DFT results

formula & symmetry & case & method & result & experimental value \\
\hline
SnClF & #62 & gap: HSE06, wavelength: 532, thickness: 500 & PBE with spin-orbit coupling, by independent particles and with the shift to HSE06's gap, where absorption reaches 1 per μm & E(α = 1 μm⁻¹) with SOC 4.51 eV & - \\
NaCdAs & #62 & - & HSE06 & heat of formation -0.45 eV/atom & - \\
LuMgPd2 & R-3m & - & r²SCAN & calculated bandgap energy 0.00 eV & - \\
2H-SnS2 & - & - & r²SCAN & heat of formation -0.49 eV/atom & formation enthalpy = -153.6 kJ/mol (298 K) \\